{"formula": "CuPt-ordered AlGaAs₂", "xc": "HSEsol", "static dielectric constant ε0": 11.3}
{"formula": "MgCd3Te4", "sg": "Amm2", "xc": "r2SCANh", "static dielectric constant ε0": 9.4}
{"formula": "In₂Ca₃O₆", "sg": "Pmc2₁", "xc": "r2SCANh", "static dielectric constant ε0": 14.7}
{"formula": "CdZn3Se4", "sg": "P-43m", "xc": "HSEsol", "static dielectric constant ε0": 9.1}
{"formula": "beta-gallium sesquioxide", "xc": "r2SCANh", "static dielectric constant ε0": 10.6, "lab value": "static permittivity = 10 (β, monoclinic)"}
{"formula": "Zn₅TeSe₄", "sg": "I-4", "xc": "r2SCANh", "static dielectric constant ε0": 9.4}
{"formula": "CuNa₂As", "sg": "Cmcm", "xc": "HSEsol", "static dielectric constant ε0": 13.8}
{"formula": "stillwellite-type BaBAsO₅", "xc": "HSE06 hybrid DFT", "static dielectric constant ε0": 8.8}